First-principles data

HSE12s run on titanium vanadium germanide (Ti4VGe3) (I4/mcm), (101) facet, film 11.1 angstroms in thickness finished: workfunction = 3.81 eV